| Crystal | System | Method | Remark | IR intensity per cell with the field normal to the surface [km/mol] |
|---|---|---|---|---|
| amorphous SiO2 surface model (OH coverage = 4.1 nm⁻²) | band of the antisymmetric Si-O stretch of O bonded to two Si (one mode per cell) at the reacting site after the step O-H* + Si(nPr)(OMe)3 → O-Si(nPr)(OMe)2* + MeOH, 1.5 nm² per periodic cell | rev-vdW-DF2 | not checked against measurements; one small patch, and a learned potential made the glass; the product may have lower forms | 160 |